Simulation summary

Hf₂CN (space group No. 59), -1.6% biaxial strain parallel to (100)
functional: PBE
maximum first-shell N–neighbour separation r_max: 2.331 Å
lattice strain perpendicular to the (100) planes: 0.854 %

NbNBr (space group No. 31), uniaxial strain ε = +0.5% along [100]
functional: r²SCAN+D3(BJ)
maximum first-shell N–neighbour separation r_max: 2.072 Å
strain averaged over the two transverse directions: -0.144 %

InGaAlN₃ (space group No. 9), +2.4% biaxial strain parallel to (100)
functional: PBEsol
maximum first-shell N–neighbour separation r_max: 2.189 Å
lattice strain perpendicular to the (100) planes: -1.535 %

ZrTi5N6 (space group C2/m), +2% biaxial strain in the (001) plane
functional: r2SCAN
maximum first-shell N–neighbour separation r_max: 2.226 Å
lattice strain perpendicular to the (001) planes: -1.419 %

TaMo₅N₆ (space group No. 12), uniaxial strain ε = +1.2% along [010]
functional: PBEsol
maximum first-shell N–neighbour separation r_max: 2.212 Å
strain averaged over the two transverse directions: -0.319 %

AlB3N4 (space group Imm2), at 1.5 GPa
functional: r²SCAN+D3(BJ)
maximum first-shell N–neighbour separation r_max: 1.561 Å
volume strain εV: -4.021 %

Ta₂W₂MoN₅ (space group No. 5), at 2 GPa
functional: PBEsol
maximum first-shell N–neighbour separation r_max: 2.216 Å
volume strain εV: -0.511 %

Si9Ge3N16 (space group P1), -1.5% biaxial strain in the (100) plane
functional: PBE
maximum first-shell N–neighbour separation r_max: 1.858 Å
lattice strain perpendicular to the (100) planes: 0.906 %

Sc₄AlGaN₆ (space group No. 12), +1.6% biaxial strain parallel to (001)
functional: PBEsol
maximum first-shell N–neighbour separation r_max: 2.337 Å
lattice strain perpendicular to the (001) planes: -0.692 %

AlNbN₂Br₂ (space group No. 6), -0.5% biaxial strain parallel to (100)
functional: PBE+D3(BJ)
maximum first-shell N–neighbour separation r_max: 1.984 Å
lattice strain perpendicular to the (100) planes: 0.310 %

Ti₂N₂S (space group No. 36), at 4 GPa
functional: PBEsol
maximum first-shell N–neighbour separation r_max: 1.890 Å
volume strain εV: -9.329 %

YSc₃InN₅ (space group No. 44), at 10 GPa
functional: r2SCAN
maximum first-shell N–neighbour separation r_max: 2.354 Å
volume strain εV: -4.556 %

Ti₂NbN₃ (space group No. 47)
functional: r2SCAN
maximum first-shell N–neighbour separation r_max: 2.177 Å

InAl₂N₃ (space group No. 8), +1% biaxial strain parallel to (010)
functional: PBEsol
maximum first-shell N–neighbour separation r_max: 2.167 Å
lattice strain perpendicular to the (010) planes: -0.677 %

Y3In2Al3N8 (space group Cm), -1.6% biaxial strain in the (001) plane
functional: PBEsol
maximum first-shell N–neighbour separation r_max: 2.431 Å
lattice strain perpendicular to the (001) planes: 1.299 %

Ga₃AlN₂P₂ (space group No. 35), +1.2% biaxial strain parallel to (001)
functional: PBEsol
maximum first-shell N–neighbour separation r_max: 2.061 Å
lattice strain perpendicular to the (001) planes: -1.279 %

BN (space group No. 42), -2.4% biaxial strain parallel to (010)
functional: rev-vdW-DF2
maximum first-shell N–neighbour separation r_max: 1.415 Å
lattice strain perpendicular to the (010) planes: -0.251 %

YScAlN₃ (space group No. 44), at 8 GPa
functional: PBEsol
maximum first-shell N–neighbour separation r_max: 2.333 Å
volume strain εV: -3.683 %

Al2B3N2P3 (space group Cm), +3% uniaxial strain along [010]
functional: LDA
maximum first-shell N–neighbour separation r_max: 1.914 Å
strain averaged over the two transverse directions: -0.531 %

WMo₂N₃ (space group No. 36), at 2.5 GPa
functional: r2SCAN
maximum first-shell N–neighbour separation r_max: 2.193 Å
volume strain εV: -0.670 %

Ge3Si3N8 (space group Cc), +3% biaxial strain in the (001) plane
functional: PBEsol
maximum first-shell N–neighbour separation r_max: 1.903 Å
lattice strain perpendicular to the (001) planes: -1.686 %

GeSi₅N₈ (space group No. 6), -1.2% biaxial strain parallel to (010)
functional: PBEsol
maximum first-shell N–neighbour separation r_max: 1.832 Å
lattice strain perpendicular to the (010) planes: 0.576 %

YInAlN₃ (space group No. 44), at 4 GPa
functional: r2SCAN
maximum first-shell N–neighbour separation r_max: 2.409 Å
volume strain εV: -2.008 %

TaNb₅N₆ (space group No. 12), -2% biaxial strain parallel to (001)
functional: PBEsol
maximum first-shell N–neighbour separation r_max: 2.306 Å
lattice strain perpendicular to the (001) planes: 1.466 %

ZrNbW₂N₄ (space group No. 25), -1% biaxial strain parallel to (001)
functional: r2SCAN
maximum first-shell N–neighbour separation r_max: 2.275 Å
lattice strain perpendicular to the (001) planes: 0.693 %

Ti₄V₃MoN₄ (space group No. 25)
functional: PBEsol
maximum first-shell N–neighbour separation r_max: 2.096 Å

HfTi3N4 (space group C2/m), +4.5% biaxial strain in the (001) plane
functional: r2SCAN
maximum first-shell N–neighbour separation r_max: 2.249 Å
lattice strain perpendicular to the (001) planes: -2.634 %

Ga₇AlN₈ (space group No. 8), uniaxial strain ε = -0.5% along [010]
functional: PBE
maximum first-shell N–neighbour separation r_max: 1.980 Å
strain averaged over the two transverse directions: 0.115 %

YInGaN₃ (space group No. 12), at 3 GPa
functional: PBEsol
maximum first-shell N–neighbour separation r_max: 2.497 Å
volume strain εV: -1.658 %

Al4N3P (space group Pm), +1.5% biaxial strain in the (001) plane
functional: PBE
maximum first-shell N–neighbour separation r_max: 2.024 Å
lattice strain perpendicular to the (001) planes: -0.988 %

AlB₇N₈ (space group No. 35)
functional: PBE+D3(BJ)
maximum first-shell N–neighbour separation r_max: 1.497 Å

In₂Ga₃Al₃N₈ (space group No. 6), -1.5% biaxial strain parallel to (001)
functional: PBEsol
maximum first-shell N–neighbour separation r_max: 2.171 Å
lattice strain perpendicular to the (001) planes: 0.806 %